compound & symmetry & case & theory & remark & result & measured \\
\hline
FeCuO3 & R-3 & - & DFT (PBEsol) & doubtful: the gap is so narrow that the bands may be crossed or inverted & calculated minimum direct band gap 0.037 eV & - \\
Sn2H2Cl4 & P2_1/c & at 0.5 GPa & HSE06 hybrid DFT & - & calculated minimum direct band gap 4.340 eV; harmonic average of the effective mass of holes over crystal directions 1.660 mₑ & - \\
wurtzite InN & P63mc & - & PBE0 & - & calculated minimum direct band gap 1.230 eV & band gap 0.7 eV (approximate) \\
BaS & P6_3/mmc & +6.75% shear strain between [0001] and [11-20] & r2SCAN meta-GGA & - & calculated minimum direct band gap 2.582 eV & unstrained BaS (phase not stated): smallest direct gap 3.94 eV (2 K, at X) \\
PbBi2O6 & P-31m & at 7.5 GPa & HSE06@PBE & - & calculated minimum direct band gap 1.302 eV & - \\
C5H8N4O4 & Cc & - & DSH & - & calculated minimum direct band gap 7.478 eV & - \\
SeBr3 & Cm & - & HSE06+D3 & - & calculated minimum direct band gap 2.324 eV & - \\
SrCaZr2O6 & Pmn2_1 & - & HSE06 hybrid DFT & - & calculated minimum direct band gap 5.596 eV & - \\
BeZn3Te3S & R3m & - & HISS+SOC & - & calculated minimum direct band gap 2.376 eV; harmonic average of the effective mass of holes over crystal directions 0.313 mₑ & - \\
C16H14IN3S2 & P1 & at 4.5 GPa & HSE06+D3(BJ) & - & calculated minimum direct band gap 3.415 eV & - \\
C6H3F5O3Se & P-1 & at 1.5 GPa & r2SCAN+D3(BJ) & - & calculated minimum direct band gap 3.687 eV & - \\
PdGeS2Se & C2/m & +0.75% biaxial strain in the (010) plane & DFT-LDA & - & calculated minimum direct band gap 1.167 eV & - \\
Hg3WN4 & I-42m & +2% uniaxial strain along [001], other dimensions held & r2SCAN meta-GGA & doubtful: the gap is so narrow that the bands may be crossed or inverted & calculated minimum direct band gap 0.705 eV & - \\
C9H7As3 & P-1 & at 1 GPa & CAM-B3LYP & - & calculated minimum direct band gap 3.915 eV & - \\
C2H8FNOGe & P-1 & at 4.5 GPa & DD-r2SCANH & - & calculated minimum direct band gap 8.034 eV & - \\
PbMgAsO4F & C2/c & on the lattice of CaMgAsO4F & DFT (PBEsol) & - & calculated minimum direct band gap 3.381 eV & - \\
Cs2SrSe2O8 & R-3m & - & SCAN & - & calculated minimum direct band gap 4.746 eV & - \\
AgTaO3 & C2/m & at 6 GPa & r2SCAN-L & - & calculated minimum direct band gap 2.253 eV & - \\
MgHg2Zn3Te6 & Pmm2 & at 3 GPa & DSH+SOC & - & calculated minimum direct band gap 1.628 eV & - \\
Cs2Te5 & C2/m & - & DFT-LDA & - & calculated minimum direct band gap 0.695 eV & - \\
RbKHfCl6 & I-4 & - & RS-DDH+SOC & - & calculated minimum direct band gap 7.125 eV & - \\
K2Al2IBr5 & P1 & on the lattice of K2In2IBr5 & DFT-LDA & - & calculated minimum direct band gap 1.798 eV & - \\
InGa5P2As4 & Pm & - & DSH & - & calculated minimum direct band gap 1.483 eV & - \\
C6H8B2O4 & P-1 & - & GW (G0W0@r2SCAN) & - & calculated minimum direct band gap 5.918 eV & - \\